First-principles data

Ag2Cd4InGaSe8 (space group Amm2) was studied in AM05 (remark: doubtful: it includes the strain energy of another functional's geometry), where its AgCd₂GaSe₄–AgCd₂InSe₄ mixing energy (I4̄2m endmembers as reference) equals 2.638 meV per atom.